Calculated properties

formula  case  functional  remark  result
α-cristobalite SiO2(101) slab with 4.9 single Si–OH groups per square nanometer of surface  reaction O-H* + LaCp3 → O-La(C5H5)2* + CpH (first ligand exchange), 1.63 nm² supercell  r²SCAN+rVV10  not checked against measurements  adsorption energy prior to reaction (negative values indicate binding) -1.61 eV; energy of reaction ΔEr (reactants and products both separated) -0.29 eV; final-state energy with the by-product desorbed, referenced to the isolated reactants (best site found) -1.01 eV; reaction energy ΔEr before product desorption, referenced to the separated reactants -1.33 eV; gaseous product desorption energy 1.05 eV
2×1-reconstructed Ge(100) with each dimer atom terminated by one H  reaction Ge-H* + BCl3 → Ge-Cl* + BHCl2 (ligand's swap with surface hydrogen), 1.28 nm² surface cell  HSE06-D3(BJ)//r²SCAN+rVV10  not checked against measurements  adsorption energy prior to reaction, negative for binding -0.42 eV; E_rxn (separated products vs. separated reactants) -0.13 eV; energy of the adsorbed products relative to the separated reactants, before desorption -0.51 eV; product desorption energy 0.38 eV